Calculated properties

With HSE06, we obtain for As2 Ba2 Cd1 in Ibam (+1.5% [001]/[010] shear strain) a calculated band gap of 1.31 eV. With GGA-PBEsol, we obtain for Co5 Pd3 in R3m a cell volume per atom of 12.2 Å³ per atom. Calculations on ordered Ga0.2Al0.8As0.4Sb0.6 in I-4m2 (biaxially strained by -0.5% in the (001) plane) with HSE06 yield an out-of-plane strain ε⊥ for the (001) orientation of 0.461 %. Calculations on B4 Ca1 O7 in Cmcm (biaxially strained by +1.2% in the (001) plane) with HSE06 yield a calculated smallest direct gap of 8.837 eV. With LDA, we obtain for Au1 Co7 in Fm-3m a calculated band gap of 0.00 eV. Calculations on In3 La2 Pd4 Si1 in P-4m2 with optB86b-vdW (remark: doubtful) yield a density of states within about 0.2 eV of the Fermi energy of 0.605 states/eV per atom. Calculations on Ca1 Cu1 Ge2 Zn1 in I-4m2 with HSE06 yield an elastic constant C33 of 148.9 GPa, an elastic constant C44 of 52.41 GPa, a Poisson's ratio from the Hill-averaged bulk and shear moduli of 0.232, a speed of sound (longitudinal, polycrystalline) of 4.912 km/s, a polycrystalline shear wave velocity of 2.902 km/s and a Debye temperature ΘD from the average sound velocity of 362.8 K. Calculations on Sn2BiNbO6 in R3 with HSE06 yield an effective mass of electrons of 1.05 m₀.